Crystal  Space group  Method  Room-temperature resistivity [μΩ·cm]
NbGeAs  P4/nmm, No. 129  r2SCAN  65.6
Y3Cd2Ag  P4/mmm, No. 123  PBEsol  50.1
Pt5IrGe2Si  Amm2, No. 38  r2SCAN  30.1
Nb2WMo4  R3m, No. 160  PBEsol  5.5